When an O atom (bonded to 1 In and 2 Ga at 1.84 to 2.20 Å) in a-InGaZnO (In:Ga:Zn = 2:1:3) (quenched, defect-free, sample ID 1) is calculated with r2SCAN with semicore states (remark: such values missed their lab check; a learned potential made the glass), the ¹⁷O NMR quadrupolar coupling parameter C_Q is 3.89 MHz.
When bare Si(111)-(2×2) with adatoms and rest atoms, with adsorbed HfCl₄ (intact molecule, surface coverage 0.65 nm^-2) is calculated with r2SCAN+rVV10 (remark: partly dissociated, with a bond stretched by over 18%; at best metastable, as a reacted form is lower in r2SCAN+rVV10), the sum of the net atomic Bader charges over the adsorbate is -0.43 e and the vacuum energy level shift on adsorption is 0.21 eV.
When an O atom (in C2H7OSi; bonded to H and Si, and to Hf of the surface) of the adsorbed product of the step O-SiMe2(NMe2)* + H2O → O-SiMe2(OH)* + HNMe2 (earlier: SiMe2(NMe2)2 binds at O-H and loses NMe2 as HNMe2) on hydroxylated monoclinic HfO2(-111), with 2.3 terminal OH and 2.3 bridging OH per nm² (coverage 0.76 per nm²) is calculated with HSE06 ΔSCF on r2SCAN+rVV10 geometries (remark: not checked against measurements; the product may have lower forms), the XPS chemical shift of O 1s vs. O bonded to 2 H in H₂O(g) is -1.66 eV.
We ran DD-r2SCAN on Ge on Ga's site next to interstitial H in wurtzite GaN in P63mc (in its lowest form at each charge) (remark: the pair may not be bound; not checked against measurements) and found that its (2+/0) thermodynamic transition level above the valence band edge is 2.45 eV, its pressure coefficient of the (+2/0) transition level relative to the valence band maximum is -15 meV/GPa and its ∂(E_CBM − ε(+2/0))/∂P is 52 meV/GPa.
When the gas-phase dissociative electron attachment e⁻ + TaCl4(StBu) → TaCl3(StBu) + Cl⁻ is calculated with ωB97M-V//ωB97X-D3(BJ) (remark: not checked against measurements), the thermodynamic threshold energy at 0 K is -0.21 eV.
We ran r2SCAN+rVV10 on the reaction Si-Si + H2O → Si-OH + H-Si of one molecule with one Si-Si bond in hydrogenated amorphous silicon, with 10% H (modelled as H12Si108) (lowest found in a search over such bonds) (remark: barely checked against measurements; a learned potential made the glass; some cells of the glass have a lower form; probably about 0.2 eV too low, to judge by coupled cluster on molecules) and found that its energy of the activated complex relative to the free gas and the bare glass is 0.61 eV.
When dissociative electron ionisation of an isolated RhF₅ molecule into RhF₄⁺, atomic fluorine and 2 outgoing electrons is calculated with CCSD(T)//ωB97X-D3(BJ) (remark: not checked against measurements; a ground state's spin is unsure), the thermodynamic threshold energy at 0 K is 13.77 eV.
We ran HSE06 hybrid DFT on wurtzite AlN with Sc on 50% of the cation sites, with the dopants confined to every second basal plane (stress-free, Al24Sc24N48 cell) (remark: the same calculation in r2SCAN+rVV10 missed its lab check; functionals disagree widely) and found that its k_t^2 is 15.2 %.
When non-polar orthorhombic (Pbcn) HfO2 with Ta on 12.5% of the cation sites and compensating vacancies on 3.12% of the cation sites (stress-free, one quasi-random Hf27Ta4O64 cell) is calculated with r2SCAN meta-GGA (remark: not checked against measurements), the smallest of the three pseudocubic lattice parameters is 4.877 angstrom, the intermediate axis length of the pseudocubic unit cell is 5.214 angstrom and the length of the longest pseudocubic cell edge is 5.743 angstrom.
When TS1 for Ge–Si cleavage by HF in the SiGe cluster model Ge(SiH₃)(OH)₂-SiH₃ in aqueous solution (3 further explicit waters, etchant at 1 mol/L, associative path; at this point: Ge-F forms and 2 H transfers) is calculated with B3LYP-D4/C-PCM, the length of the Ge–Si bond to the leaving group is 2.387 angstrom, the imaginary frequency magnitude is 644 cm^-1, the bond-forming Ge–F distance is 2.518 angstrom and the forming bond–leaving group bond angle is 75 deg.
We ran r2SCAN+rVV10 on HNEtMe adsorbed on bare Mo(110) (intact molecule, surface coverage 0.89 nm^-2) and found that its distortion energy of the surface on adsorption is 0.10 eV, its adsorbate preparation energy is 0.10 eV, its interaction energy between the distorted adsorbate and distorted surface is -1.66 eV and its E_ads,nl (nonlocal dispersion part of the adsorption energy) is -0.43 eV.
We ran r2SCAN meta-GGA on silicon-site yttrium in zincblende GeSi (ordered model, q = +1, Y relaxed off-site) (remark: rough, as its electronic state depends on the k-points) and found that its interatomic distance between Y and the closest of the germanium atoms neighboring it or its unrelaxed position is 2.69 angstrom, its interatomic distance from Y to its 2nd nearest Ge among the neighbours of Y and of its original site is 2.72 angstrom and its Y···Ge contact distance for the 3rd to 4th closest of the Ge atoms adjacent to Y or to its site before relaxation is 2.85 angstrom.